[r²SCAN] interstitial O in amorphous InGaZnO4 of low density (5.24 g/cm³), at a site where it rests at charge 0 as a peroxide ion, with O bonded to Ga at 1.93 Å, In at 2.14 Å, and O bonded to In at 2.24 Å, Zn at 2.31 Å, In at 2.31 Å (remark: a learned potential made the glass; not checked against measurements, and a related check on crystals missed; the RPA puts such levels lower in energy; one site in one model): E_CBM - E(2-/0) = 0.63 eV